DFT results

When half-Heusler LiMgP (F-43m, no. 216) is calculated with r²SCAN, static, by perturbation theory, the static Kurtz–Perry coefficient dKP is 7.55 pm/V and the largest zero-frequency second-harmonic coefficient d for co-polarized fields is 10.32 pm/V.

When rhombohedral Ca5Lu3As6 (R3, no. 146) is calculated with DFT (r2SCAN), the density is 5.85 g/cc, the energy relative to competing phases is 64 meV/atom, the cohesion energy is 4.31 eV atom⁻¹ and the Fermi-level density of states is 0.41 per eV per atom.